Calculated properties

At the r²SCAN+rVV10 level, monoclinic Mg2BeCl6 in No. 15 shows an electrons per atom (filled shells, Cl 3p) of 5.6 and a band centre from the valence band top (filled shells, Cl 3p) of -1.35 eV.

At the r2SCAN level, hexagonal LaPdZn in No. 194 shows an electrons per atom (filled shells, Zn 3d) of 9.9 and a band centre from the Fermi level (filled shells, Zn 3d) of -7.42 eV.

According to r²SCAN+U, trigonal CsFe(SO4)2 in No. 164 has an electrons per atom (filled shells, Cs 5p) of 6.0, a band centre from the valence band top (filled shells, Cs 5p) of -5.34 eV, an electrons per atom (filled shells, Fe 3d) of 5.6, a band centre from the valence band top (filled shells, Fe 3d) of -6.10 eV, an electrons per atom (filled shells, S 3p) of 1.2 and a band centre from the valence band top (filled shells, S 3p) of -6.10 eV.

At the r2SCAN level, cubic Fr3CoH6 in No. 225 shows an electrons per atom (filled shells, Co 3d) of 7.9, a band centre from the valence band top (filled shells, Co 3d) of -0.57 eV, an electrons per atom (filled shells, H 1s) of 1.4 and a band centre from the valence band top (filled shells, H 1s) of -2.47 eV.